First-principles data

DFT-LDA gives TiSSe [P3m1] a near-Fermi-level density of states (DOS, window half-width ≈ 0.4 eV) of 0.448 states/eV per atom. GGA-PBEsol gives Nb₃AsP₂ [Cm] (remark: doubtful: the average over energy may be far from the value at the Fermi level itself, and can even change the other way) a near-Fermi-level density of states (DOS, window half-width ≈ 0.4 eV) of 0.279 states/eV per atom. GGA-PBE gives C7Si5 [C2] a near-Fermi-level density of states (DOS, window half-width ≈ 0.4 eV) of 0.044 states/eV per atom. GGA-PBE gives LiZn₂O₃ [C2/c] (remark: doubtful) a near-Fermi-level density of states (DOS, window half-width ≈ 0.4 eV) of 0.585 states/eV per atom. DFT-LDA gives Hf₃Ta₂Ga₃ [P6₃/mcm] a near-Fermi-level density of states (DOS, window half-width ≈ 0.4 eV) of 0.499 states/eV per atom. GGA-PBEsol gives Hf₃CN₂ [P2/m] (ε_biax = +3% in the (100) plane, all other strains zero) a near-Fermi-level density of states (DOS, window half-width ≈ 0.4 eV) of 0.268 states/eV per atom, a strain energy E_s of 40.90 meV per atom and a mean in-plane normal stress in the tension-positive convention of 17.64 GPa. r²SCAN predicts that Li₂Fe₃TeO₈ [P6₃mc] (+2.25% (0001) biaxial strain) has a near-Fermi-level density of states (DOS, window half-width ≈ 0.4 eV) of 0.250 states/eV per atom, a spin polarization around the Fermi energy of -99.47 %, a maximum atom-resolved spin moment of 4.013 μ_B, a strain energy E_s of 7.549 meV per atom and a mean in-plane normal stress in the tension-positive convention of 5.348 GPa. rev-vdW-DF2 predicts that W₂V₂S₇Se [Pm] has a near-Fermi-level density of states (DOS, window half-width ≈ 0.4 eV) of 0.453 states/eV per atom.